Within PET-OMat-S (machine-learned potential), a neutral germanium vacancy defect (4-fold site) in Sr₂ZnGa₄Ge₃ (space group P4̄m2) (40-atom supercell, referenced to the pure elements) is found to have a formation energy of 0.21 eV.
An iron-on-nickel substitution in dinickel boride (space group I4/mcm) (1 out of 16) was studied in DFT-PBEsol, where its ΔE_sub equals 0.24 eV.
A gallium-on-tin substitution in In₃Sn (space group I4/mmm) (1 out of 8) was studied in DFT-r2SCAN, where its a equals 4.704 Å, its lattice parameter c equals 9.522 Å, its average distance from the dopant site to its 12 nearest neighbors equals 3.287 Å and its change in cell volume per atom equals -1.073 %.
Ba2In5Ga3 (space group P-4m2) was studied in WC, where its mean density of states in a window of roughly ±0.4 eV centred on E_F equals 0.305 states/eV per atom.
BeAg₂I₄ (space group I4̄2m) was studied in SCAN+rVV10, where its electron effective mass equals 0.26 m_e.
ScBiSe₃ (space group Cm) was studied in HISS+SOC, where its calculated E_gap equals 0.72 eV.
The (010) surface of CaMnF6 (space group C2/m) (8.6 Å film) was studied in HSEsol, where its calculated E_gap equals 3.53 eV.
Within AM05, the NaTl₂CrCl₆ (112̄0) surface (space group P3̄m1) (13.8 Å thick film) is found to have a maximum spin magnetic moment on a single atom of 2.959 μB.
Sn₄Se₅ (space group I4/m) was studied in DFT-r2SCAN, where its mean density of states in a window of roughly ±0.4 eV centred on E_F equals 0.427 states/eV per atom.
Within WC, Y₄Ni₂Si₃Ge (space group Cm) is found to have a calculated E_gap of 0.00 eV.
A neutral H vacancy (1-fold site) in Cs2CaH4 (space group I4/mmm) (35-atom cell, from the pure elements) was studied in DFT-HSE06 (remark: doubtful: it includes the strain energy of another functional's geometry), where its formation energy equals 1.09 eV.
A neutral arsenic-on-magnesium antisite (site 1 of 3) in CsMg₃CdAs₃ (space group Pmm2) (32-atom supercell, referenced to the pure elements) was studied in DFT-r2SCAN, where its formation energy equals 2.59 eV.
A cadmium-on-silver substitution in CsAgTeS₃ (space group P2₁/c) (1 out of 4) was studied in DFT-PBEsol, where its ΔE_sub equals -0.25 eV.
Within HISS, As substituting for P in La3Rh9P2 (space group P-3m1) (1 in 4) is found to have a mean density of states in a window of roughly ±0.4 eV centred on E_F of 0.451 states/eV per atom.
An yttrium-on-calcium substitution in CaAgGe₂ (space group Pnma) (1 out of 8) was studied in HISS, where its mean density of states in a window of roughly ±0.4 eV centred on E_F equals 0.196 states/eV per atom.
Within DFT-r2SCAN, Ga substituting for Ir in Ca4IrO6 (space group R-3c) (1 in 4) is found to have a ΔE_sub of -2.71 eV.
Cd2Hg2ZnSe3S2 (space group Cm) was studied in PBEsol+D3 (remark: doubtful: it includes the strain energy of another functional's geometry), where its E_form equals -0.46 eV per atom.
Within r2SCAN+rVV10, a neutral S vacancy in TaWSSe3 (space group P-3m1) (36-atom cell, from the pure elements) is found to have a formation energy of 4.09 eV.
Within r2SCAN+rVV10, a (112̄0)-oriented slab of palladium monotelluride (≈10-Å-thick layer) is found to have a vacuum work function of 4.74 eV.
Within DFT-r2SCAN, the (110) surface of HfMnIrRh (space group F-43m) (6.6 Å film) (remark: doubtful: it includes the strain energy of another functional's geometry) is found to have a surface formation energy of 2.08 J/m^2.
Within r2SCAN+rVV10, the Au₂Cu (001) surface (space group I4/mmm) (22.9 Å thick film) is found to have a vacuum work function of 5.01 eV.
Within DFT-HSE06, Ba₄SbTe₂Br (space group I4/mmm) is found to have an E_form of -1.90 eV per atom.
HfCoSi (space group I4/mmm) was studied in HISS, where its calculated E_gap equals 0.00 eV.
A two-dimensional (2D) nanosheet of platinum(IV) sulfide (space group R3̄m) (number of layers: 1) was studied in DFT (LDA), where its electron effective mass equals 0.36 m_e.
Within DFT-PBEsol, Ba₂NiP (space group R3m) is found to have an a of 4.090 Å, a lattice parameter c of 25.65 Å, a calculated density of 4.884 g/cc, an average nearest-neighbour interatomic distance of 2.752 Å and a shortest nearest-neighbor distance of 2.362 Å.
the Ti₄CoGe₃ (101) surface (space group I4/mcm) (11.0 Å thick film) was studied in HISS, where its mean density of states in a window of roughly ±0.2 eV centred on E_F equals 0.473 states/eV per atom.
CdPo (space group F-43m) was studied in DFT-HSE06, where its calculated max. energy gap near E_F equals 0.260 eV and its calculated HOMO-LUMO energy gap ΔE_HL equals 0.260 eV.
Within vdW-DF-cx, the Ag₃CuAl₃ (110) surface (space group I4mm) (6.3 Å thick film) (remark: doubtful) is found to have a mean density of states in a window of roughly ±0.2 eV centred on E_F of 0.344 states/eV per atom.
A neutral oxygen vacancy defect (next to 6 La) in La₃Y₂LuO₉ (space group P3m1) (periodic cell with 45 atoms) was studied in DSH, where its calculated max. energy gap near E_F equals 3.820 eV and its calculated HOMO-LUMO energy gap ΔE_HL equals 2.471 eV.
Within DFT-HSE06, the Pt₂Pd₂Ni₅ (100) surface (space group C2/m) (20.8 Å thick film) is found to have a mean density of states in a window of roughly ±0.2 eV centred on E_F of 0.285 states/eV per atom and a maximum spin magnetic moment on a single atom of 1.300 μB.
Within BEEF-vdW, In₇FeSe₈ (space group P3m1) (pair in the close arrangement) is found to have a total spin moment per cell of 7.999 μB and a maximum spin magnetic moment on a single atom of 3.283 μB.
A neutral phosphorus vacancy defect in BaMnRhP₂ (space group I4̄m2) (25-atom supercell, referenced to the pure elements) was studied in DFT-HSE06 (remark: doubtful: it includes the strain energy of another functional's geometry), where its formation energy equals -3.15 eV.